Simulation summary

At the r2SCAN+rVV10//rev-vdW-DF2 level, the elementary step H2O* + F* → HF* + OH* on Ir(100) (remark: not checked against measurements) shows a ΔE of reaction with adsorbates at infinite separation of 0.14 eV.

According to RPBE//rev-vdW-DF2, the surface reaction AlClI* → AlI* + Cl* on aluminum-terminated D023-ZrAl3(110) (remark: this method puts whole depositions too far uphill) has a ΔE of reaction with adsorbates at infinite separation of 0.06 eV.

At the rev-vdW-DF2 level, the reaction CH2CHC* → CHCHC* + H* on Rh(100) (remark: not checked against measurements) shows a ΔE of reaction with adsorbates at infinite separation of 0.15 eV.

At the HSE06-D3(BJ)//r2SCAN+rVV10 with a ωB97M-V cluster correction level, the etch step (*O)2SiF2 + HF(g) + H2O(g) → (*O)SiF3 + *OH + H2O(g) (HF breaking the Si-O back bond, with H2O as the proton's relay) on α-quartz SiO2(0001) with 9.7 F per nm² (1.44 nm² cell) (remark: not checked against measurements; a state may be no true minimum) shows a ΔE_rxn with reactants and products at infinite separation of 0.05 eV.

At the RPBE//rev-vdW-DF2 level, cleavage of H from cyclo[CCHCH2CHCHCHCHCH]*, yielding cyclo[CCCH2CHCHCHCHCH]* and H*, on the (101) facet of Al/Cu-terminated θ-CuAl2 (remark: not checked against measurements) shows a ΔE of reaction with adsorbates at infinite separation of 0.05 eV.